Zr5NO2 (space group C2/c), (110) surface, 9.8 Å film; MACE-MPA-0 (machine-learned potential); surface energy: 1.58 J/m²
PdCu2Al (110) (space group F-43m, cubic), 4.2 Å thick film; r2SCAN meta-GGA; mean distance to the nearest neighbour: 2.518 Å; distance between the film's outermost nuclei: 2.277 Å; shortest distance between two atoms: 2.503 Å
ScIn2N3 (space group Immm); r2SCAN meta-GGA; lattice constant a: 3.262 Å; lattice constant b: 4.644 Å; lattice constant c: 9.691 Å
Be3ZnTe3S (space group R3m); optPBE-vdW; formation energy: -0.53 eV per atom
MgCdZnTe3 (space group Imm2), (010) surface, 6.7 Å film; DFT (PBEsol); ionization energy: 5.31 eV
In2TeSe (11-20) (space group R-3m, rhombohedral), 6.4 Å thick film; PET-MAD-S 1.6 (machine-learned potential); surface energy: 0.35 J/m²
BaPdAlSi2 (space group I-4m2), (100) surface, 6.4 Å film; DFT-LDA (remark: doubtful: it includes the strain energy of another functional's geometry); surface energy: 1.21 J/m²
V7Al (space group R-3m, rhombohedral), substitutional Ge impurity at the Al site, 1 out of 4; r2SCAN meta-GGA; density of states within about 0.4 eV of the Fermi level: 1.236 states/eV per atom
Fr3KBr2Cl2 (space group Cmmm, orthorhombic); r2SCAN meta-GGA; bulk modulus: 13 GPa
BaScAuTe3 (110) (space group Cmcm, orthorhombic), 12.5 Å thick film; DFT-LDA (remark: doubtful: the cells may differ in a second way, such as a distortion that only some of them made, so their differences needn't come from the stated change); electron affinity: 4.17 eV
La6NSe3S2 (010) (space group C2/m, monoclinic), 6.1 Å thick film; r2SCAN meta-GGA; surface energy: 0.94 J/m²
NiAs-type aluminum arsenide, substitutional O impurity at the As site, 1 out of 18; DFT (PBEsol); density of states within about 0.4 eV of the Fermi level: 0.195 states/eV per atom